Calculated properties

Compound, Symmetry, Theory, Remark, Energy of mixing from ScVO4 and LuVO4 in the I41/a structure [meV/atom]
LuScV₂O₈, "I4̄, tetragonal", LDA+U, doubtful: it includes the strain energy of another functional's geometry, 6.241